Crystal, Symmetry, Theory, Result
Mg3N8Si4Zn, "P1, No. 1", SevenNet-0 (machine-learned potential), G_Hill 96.64 GPa; Hill-averaged Young's modulus 245.8 GPa; Poisson's ratio (Voigt–Reuss–Hill average) 0.272
SSb2SeTe2, "P-1, No. 2", DFT-PBEsol, G_Hill 11.64 GPa; Hill-averaged Young's modulus 29.76 GPa; maximum zone-centre vibrational frequency of the computational cell 303.9 cm^-1; mixing enthalpy with respect to C2/m SbTeSe and C2/m SbTeS 2.256 meV per atom; Poisson's ratio (Voigt–Reuss–Hill average) 0.279; longitudinal wave velocity of the polycrystalline aggregate 2.538 km/s
BaMgSi, "Pnma, No. 62", MACE-MPA-0 (machine-learned potential), G_Hill 18.05 GPa; Hill-averaged Young's modulus 46.63 GPa; Poisson's ratio (Voigt–Reuss–Hill average) 0.292; longitudinal wave velocity of the polycrystalline aggregate 4.055 km/s; transverse wave speed c_T in a polycrystalline solid 2.199 km/s; Debye characteristic temperature from elastic data 240.2 K
CaNi2Ga, P63/mmc, MACE-MPA-0 (machine-learned potential), G_Hill 33.71 GPa; Hill-averaged Young's modulus 86.33 GPa; single-crystal elastic constant C11 151.8 GPa; single-crystal elastic constant C12 65.98 GPa; single-crystal elastic constant C13 25.22 GPa; single-crystal elastic constant C33 89.33 GPa
Cs3RbAu4O4, Imm2, MACE-MPA-0 (machine-learned potential), G_Hill 8.99 GPa; Hill-averaged Young's modulus 23.88 GPa; maximum zone-centre vibrational frequency of the computational cell 486.3 cm^-1; mixing enthalpy with respect to I4/mmm RbAuO and I4/mmm CsAuO 4.559 meV per atom; Poisson's ratio (Voigt–Reuss–Hill average) 0.329; longitudinal wave velocity of the polycrystalline aggregate 2.300 km/s
Co4Ir, "I4/m, No. 87", PET-OMat-S (machine-learned potential), G_Hill 96.53 GPa; Hill-averaged Young's modulus 234.0 GPa; single-crystal elastic constant C11 242.9 GPa; single-crystal elastic constant C12 71.57 GPa; single-crystal elastic constant C13 96.44 GPa; single-crystal elastic constant C33 204.4 GPa
CoF6Os, "R-3, No. 148", CHGNet 0.3.0 (machine-learned potential), G_Hill 18.56 GPa; Hill-averaged Young's modulus 45.56 GPa; single-crystal elastic constant C11 50.12 GPa; single-crystal elastic constant C12 4.32 GPa; single-crystal elastic constant C13 23.77 GPa; single-crystal elastic constant C33 55.61 GPa
AlFe2MnNb2, "Cmcm, No. 63", PET-OMat-S (machine-learned potential), G_Hill 85.48 GPa; Hill-averaged Young's modulus 221.4 GPa; maximum zone-centre vibrational frequency of the computational cell 424.0 cm^-1; mixing enthalpy with respect to P63/mmc Nb2Mn3Al and P63/mmc Nb2Fe3Al 1.184 meV per atom; Poisson's ratio (Voigt–Reuss–Hill average) 0.295; longitudinal wave velocity of the polycrystalline aggregate 6.223 km/s
Al3As3Ga3P2Sb, "Cm, No. 8", PET-OMAD-S (machine-learned potential), G_Hill 38.09 GPa; Hill-averaged Young's modulus 96.05 GPa; maximum zone-centre vibrational frequency of the computational cell 392.8 cm^-1; mixing enthalpy with respect to R3m GaAlPAs and R3m GaAlSbAs 0.523 meV per atom; Poisson's ratio (Voigt–Reuss–Hill average) 0.261; H_V (empirical estimate) 5.752 GPa
AlInS6Si2, "P312, No. 149", HSE06+D3, G_Hill 17.19 GPa; Hill-averaged Young's modulus 43.62 GPa; mixing enthalpy with respect to P-31m InSiS3 and P-31m AlSiS3 7.912 meV per atom; Poisson's ratio (Voigt–Reuss–Hill average) 0.268
AgGa2La, "Cmcm, No. 63", PET-OMat-S (machine-learned potential), G_Hill 37.09 GPa; Hill-averaged Young's modulus 93.18 GPa; maximum zone-centre vibrational frequency of the computational cell 200.7 cm^-1; Poisson's ratio (Voigt–Reuss–Hill average) 0.256; longitudinal wave velocity of the polycrystalline aggregate 3.921 km/s; transverse wave speed c_T in a polycrystalline solid 2.245 km/s
AlNi2Pt3, "Cmmm, No. 65", PET-OMat-S (machine-learned potential), G_Hill 76.88 GPa; Hill-averaged Young's modulus 204.9 GPa; Poisson's ratio (Voigt–Reuss–Hill average) 0.333; longitudinal wave velocity of the polycrystalline aggregate 4.556 km/s; transverse wave speed c_T in a polycrystalline solid 2.282 km/s; Debye characteristic temperature from elastic data 318.7 K